Simulation summary

## Mn substituting for Ni at the (011) twin boundary in MnP-type NiSi, 3.01 solute atoms per nm²
DFT (r2SCAN) results
minimum Mn-Si distance: 2.22 Å
minimum Mn-Ni distance: 2.62 Å
Bader charge on the manganese solute: 0.02 e
expansion normal to the boundary relative to the clean boundary: -0.02 Å